Computed values

| Formula | System | Theory | Remark | Work function of the unfunctionalized surface [eV] |
|---|---|---|---|---|
| pristine Ir(111) | ordered monolayer of the carboxylic acid C8H8O2 (R-COOH → RCOO* + ½ H2, R = benzyl), 3.93 × 10¹⁴ molecules/cm², 2 per cell | rev-vdW-DF2 | not checked against measurements | 5.79 |